Ni1 Pd1 Si4 [P4/mmm, No. 123] / r²SCAN+rVV10 (remark: doubtful: the cell and its end members may not have kept one structure) / formation energy referenced to the Fm-3m phases of NiSi2 and PdSi2: 14.57 meV/atom